Simulation summary

- RbLi3S2 (No. 12), +1.5% (100) biaxial strain: DFT-HSE06 distance from Li to its farthest first-shell neighbor 2.821 Å, out-of-plane strain ε_⊥ for the (100) orientation -1.072 %
- Li4Ba2SrCaP4 (No. 12), uniaxial strain ε = -0.75% along [100]: DFT-HSE06 distance from Li to its farthest first-shell neighbor 2.608 Å, mean lateral strain ε_lat 0.164 %
- Cu4LiAl (No. 12), uniaxial strain ε = +1% along [001]: DFT-r2SCAN distance from Li to its farthest first-shell neighbor 2.648 Å, mean lateral strain ε_lat -0.342 %
- Ba2Li6In (No. 164), +3% uniaxial deformation along [0001], cell otherwise fixed: DFT-r2SCAN distance from Li to its farthest first-shell neighbor 3.986 Å
- LiScTaCoCu2Al3 (No. 6), -1.6% (001) biaxial strain: DFT-r2SCAN distance from Li to its farthest first-shell neighbor 3.032 Å, out-of-plane strain ε_⊥ for the (001) orientation 1.633 %